Computed values

crystal  case  functional  remark  result
a-SiO2 (4.1 OH/nm²)  C atom (bonded to 3 H and C; C-C 1.52 Å; one of 2 alike) of intact adsorbed Hf(NEtMe)4, coverage 0.69 per nm²  r2SCAN on r2SCAN+rVV10 geometries  one small patch, and a learned potential made the glass; the surface is metastable, as it has a lower form; at best metastable, as a reacted form is lower  atoms-in-molecules (AIM) charge on C in the ground state 0.03 e; q_Bader(C) with the core hole (hole charge included) -1.11 e; adsorbate Bader electron gain in the core-hole state (overstates charge transfer) 0.04
dimerized Si(100) (2×1) with a monolayer of H, one on each dimer atom  C atom (in C13H17HfO; bonded to 3 H and C; 3.8 Å above the adsorbate-free surface's top heavy atom) of the adsorbed product of the step Si-H* + Hf(MeCp)2Me(OMe) → Si-Hf(MeCp)2(OMe)* + CH4, coverage 0.85 per nm²  r2SCAN on r2SCAN+rVV10 geometries  the product may have lower forms  atoms-in-molecules (AIM) charge on C in the ground state 0.08 e; q_Bader(C) with the core hole (hole charge included) -1.13 e; adsorbate Bader electron gain in the core-hole state (overstates charge transfer) 0.15
gaseous fluorodimethylaluminium (AlMe2F)  C atom (bonded to 3 H and Al; one of 2 alike), isolated molecule  r2SCAN on r2SCAN+rVV10 geometries  -  atoms-in-molecules (AIM) charge on C in the ground state -0.78 e; q_Bader(C) with the core hole (hole charge included) -1.38 e
bare (110) face of GaAs  C atom (in C2H6Ga; bonded to 3 H and Ga; one of 2 alike) of reacted GaMe3 (split into C2H6Ga (on As) and CH3 (on Ga)), coverage 0.74 per nm²  r2SCAN on r2SCAN+rVV10 geometries  other products may be lower  atoms-in-molecules (AIM) charge on C in the ground state -0.42 e; q_Bader(C) with the core hole (hole charge included) -1.24 e; adsorbate Bader electron gain in the core-hole state (overstates charge transfer) 0.28